PET-MAD-S 1.6 (machine-learned potential) run on Y2Zn4GaAl3 [P-4m2], neutral Ga-on-Al antisite (4-fold site), 30-atom cell, from the pure elements finished: defect formation energy = 0.0 eV
HSE06 run on MgVN₂ [R3̄m, no. 166] (remark: doubtful) finished: calculated energy gap = 0.7 eV